Computed values

Within HSE06+rVV10 on r2SCAN+rVV10 geometries, one Mo atom on free-standing monolayer 1H-WSe2 with two Se vacancies, one in each face and as close as they can be (where it lands, in a periodic sheet of 79 atoms) is found to have a HOMO level, with the atom-side vacuum level as zero of -5.04 eV and an E_LUMO vs. vacuum level on the side with the atom of -3.81 eV.
Within r2SCAN+rVV10, Ru_6/h-BN monolayer (lowest total energy among the structures sampled, no cluster-surface reaction) (remark: this method missed its lab check) is found to have a −E_form per atom of the adsorbed cluster, relative to isolated adatoms (positive = stable) of 2.68 eV, a detachment energy of one atom to an isolated adatom of 3.93 eV, a formation energy per atom with respect to bulk metal of 3.10 eV, a cluster binding energy per atom with respect to atoms in vacuum (> 0 if bound) of 3.57 eV, an energy to split into supported clusters of 4 and 2 atoms of 5.56 eV and an energy to split into supported clusters of 3 and 3 atoms of 5.54 eV.
Be-doped rock-salt MgO (4 Be replacing Mg in 16 formula units) (one SQS realization, (111) film biaxially strained by -1%, symmetry P1) was studied in DFT-PBEsol (remark: not checked against measurements; for one orientation of the dopants), where its lowest Γ-point optical phonon frequency (32-atom cell, no LO-TO splitting) equals 168 1/cm and its maximum zone-center optical frequency ω_max for the 32-atom cell excluding LO-TO splitting equals 947 1/cm.
The reaction In(CH3)3(g) + NH2* → NH(In(CH3)2)* + CH4(g) (exchange with a surface group; the two bonds swap partners) at a surface Ga atom on GaN (10-10) surface, otherwise clean (H adsorbed on a neighbouring N atom, 1.32 nm² slab cell) was studied in ωB97M-V//r2SCAN+rVV10 (remark: not checked against measurements; other bonds change too), where its energy change on going from the separated reactants to the separated products equals -2.34 eV, its pre-desorption reaction energy, from separated reactants to adsorbed products equals -2.45 eV and its desorption energy of the gaseous product equals 0.11 eV.
Within harmonic transition-state theory on RPBE//rev-vdW-DF2, formation of cyclo[CH2CH2CHCHCH]* and H* from cyclo[CH2CH2CH2CHCH]* on the Mo(110) facet is found to have a log10 of the forward rate constant in s⁻¹ at 200 °C of 8.5, a log10 of the forward rate constant in s⁻¹ at 300 °C of 9.3, a log10 of the forward rate constant in s⁻¹ at 400 °C of 9.8, a log10 of the reverse rate coefficient in s⁻¹ per surface site at 300 °C, for unit coverages of the reacting species of 6.7 and a reactive sticking coefficient at 300 °C (log10) of -3.6.
An O atom (bonded to 2 In, 1 Ga and 1 Zn; 3.12 Å from the defect) at an O vacancy holding one H (charge +1; as H on metal; the missing O was bonded to 1 In, 2 Ga and 1 Zn; nearest metals Zn at 2.0 Å, Ga at 2.2 Å, In at 2.3 Å, Zn at 3.3 Å and Ga at 3.4 Å) in amorphous InGaZnO4 was studied in HSE06 on r2SCAN geometries (remark: such values missed their lab check; a learned potential made the glass; includes a lasting rearrangement of the glass), where its electric quadrupole coupling constant C_Q of the O-17 nucleus equals 2.90 MHz.
Within r2SCAN with spin–orbit coupling + Boltzmann transport with a constant relaxation time, BaMg4Ge3 (No. 123) (geometry optimized at the r²SCAN level) (remark: the same calculation in r2SCAN missed its lab check on Hall coefficients for a constant mean free path; its Fermi surface is small, so slight doping could change this greatly; the mean Hall coefficient's sign depends on the scattering that is assumed) is found to have a weak-field ordinary Hall coefficient at 295 K with the magnetic field along the a axis of -59.5 ×10⁻¹⁰ m³/C, a weak-field ordinary Hall constant at 295 K for a c-axis field (positive if hole-like) of -118 ×10⁻¹⁰ m³/C and a low-field ordinary Hall constant at 295 K, averaged over field directions (positive if hole-like) of -78.9 ×10⁻¹⁰ m³/C.
the gas-phase dissociative electron attachment e⁻ + ReO3(OMe) → ReO3⁻ + OCH3 was studied in r2SCAN-D4//ωB97X-D3(BJ) (remark: not checked against measurements), where its thermodynamic threshold (T = 0 K) equals 1.00 eV.